Computed values

With r²SCAN, we obtain for TaVRe2 (space group P2/m) (constrained to the TaNbRe2 lattice) a density of states within about 0.2 eV of the Fermi level of 0.542 states/eV per atom and a mean Fermi velocity of 5.381 10⁵ m/s.

With LDA, we obtain for ThMnSe3 (space group Cmcm) (remark: not the ground state) a density of states within about 0.2 eV of the Fermi level of 0.305 states/eV per atom, a spin polarisation near the Fermi level of 27.17 % and a largest spin moment on one atom of 3.971 μB.

As measured, Ni3Mn (Pm-3m) has an ordered moment of 3.15 μB (for Mn, atomically ordered alloy, approximate value). Calculations on L12 Ni3Mn (space group Pm-3m) with PBE+D2 yield a density of states within about 0.2 eV of the Fermi level of 0.989 states/eV per atom, a mean Fermi velocity of 2.683 10⁵ m/s, a spin polarisation near the Fermi level of 7.65 % and a largest spin moment on one atom of 3.104 μB.

With GGA-PBEsol, we obtain for rock-salt AlAs (space group Fm-3m) a density of states within about 0.2 eV of the Fermi level of 0.419 states/eV per atom and a mean Fermi velocity of 7.434 10⁵ m/s.

With LDA, we obtain for CsCl-type LiAu (space group Pm-3m) a density of states within about 0.2 eV of the Fermi level of 0.246 states/eV per atom and a mean Fermi velocity of 11.18 10⁵ m/s.

Calculations on L21 MnRh2Sn with revPBE yield a density of states within about 0.2 eV of the Fermi level of 0.458 states/eV per atom, a mean Fermi velocity of 4.377 10⁵ m/s, a spin polarisation near the Fermi level of 18.49 % and a largest spin moment on one atom of 4.000 μB.

With r²SCAN, we obtain for ordered Hg0.5Zn0.5Al3 (space group P4/mmm) (+2.4% equibiaxial strain in (110), other strain components zero) a density of states within about 0.2 eV of the Fermi level of 0.349 states/eV per atom and a mean in-plane stress, positive in tension of 3.990 GPa.

With PBE+D3(BJ), we obtain for GePb3 (space group P-4m2) (under 2 GPa) a density of states within about 0.2 eV of the Fermi level of 0.266 states/eV per atom.

Calculations on Cu6InBi (space group Pmm2) with SCAN yield a density of states within about 0.2 eV of the Fermi level of 0.284 states/eV per atom.

With GGA-PBE, we obtain for Li3Ag (space group I4/mmm) a density of states within about 0.2 eV of the Fermi level of 0.363 states/eV per atom, a shear modulus (Hill average) of 10.31 GPa, a Young's modulus (Hill average) of 27.31 GPa, an elastic constant C11 of 35.46 GPa, an elastic constant C12 of 17.66 GPa and an elastic constant C13 of 24.59 GPa.

Calculations on V6SiAs (space group Pm-3) (-1.5% [001] uniaxial strain) with GGA-PBEsol yield a density of states within about 0.2 eV of the Fermi level of 1.051 states/eV per atom.

With GGA-PBE, we obtain for TlBiGe2N4 (space group I-4) (remark: doubtful) a density of states within about 0.2 eV of the Fermi level of 0.220 states/eV per atom.

With r2SCAN+D3(BJ), we obtain for CdGeNBi (space group P3m1) a density of states within about 0.2 eV of the Fermi level of 0.130 states/eV per atom.

With GGA-PBEsol, we obtain for Cd7Si (space group P4/mmm) (ε = +1% along [001], all other strain components zero) a density of states within about 0.2 eV of the Fermi level of 0.355 states/eV per atom and a uniaxial stress, positive in tension of 0.928 GPa.

Calculations on AlB2-type NbB2 (+0.5% [1-100] uniaxial strain) with SCAN yield a density of states within about 0.2 eV of the Fermi level of 0.332 states/eV per atom, a mean Fermi velocity of 8.392 10⁵ m/s, an energy relative to the unstrained cell of 0.414 meV/atom and a uniaxial stress, positive in tension of 2.708 GPa.

With LDA, we obtain for Au4VO4 (space group I-42m) a density of states within about 0.2 eV of the Fermi level of 0.350 states/eV per atom.

With r²SCAN, we obtain for CoNi2Cu2 (space group R3m) (+0.75% (0001) biaxial strain) a density of states within about 0.2 eV of the Fermi level of 0.808 states/eV per atom, a spin polarisation near the Fermi level of -60.30 %, a largest spin moment on one atom of 1.998 μB, an energy relative to the unstrained cell of 1.614 meV/atom and a mean in-plane stress, positive in tension of 3.066 GPa.

Calculations on Ni3In2 (space group R-3m) with PW91 yield a density of states within about 0.2 eV of the Fermi level of 0.504 states/eV per atom.

With GGA-PBE, we obtain for ZnReS4 (space group P2/m) (constrained to the CrReS4 lattice) a density of states within about 0.2 eV of the Fermi level of 0.326 states/eV per atom.

With GGA-PBEsol, we obtain for KLaCd2O4 (space group P4/mmm) (-0.5% [100] uniaxial strain) a density of states within about 0.2 eV of the Fermi level of 0.098 states/eV per atom, an energy relative to the unstrained cell of 0.172 meV/atom and a uniaxial stress, positive in tension of -0.582 GPa.

With GGA-PBE, we obtain for Au2In (space group Amm2) (+3% biaxial strain in the (001) plane) a density of states within about 0.2 eV of the Fermi level of 0.306 states/eV per atom and a mean in-plane stress, positive in tension of 1.029 GPa.

Calculations on YPSe2Te2 (space group P-6m2) with r2SCAN+SOC yield a density of states within about 0.2 eV of the Fermi level of 0.385 states/eV per atom.

With PBEsol+SOC, we obtain for NaCl-type SnSb a density of states within about 0.2 eV of the Fermi level of 0.457 states/eV per atom and a mean Fermi velocity of 12.96 10⁵ m/s.

With GGA-PBEsol, we obtain for ordered Sn0.5Ge0.5 (space group Fm-3m) a density of states within about 0.2 eV of the Fermi level of 0.513 states/eV per atom and a mean Fermi velocity of 13.58 10⁵ m/s.